{"formula": "Zn4S3O", "sg": "P3m1", "xc": "MACE-MPA-0 (machine-learned potential)", "remark": "doubtful: the cell and its end members may not have kept one structure", "excess enthalpy over a mechanical mixture of P63mc ZnO and P63mc ZnS [meV/atom]": 93.09}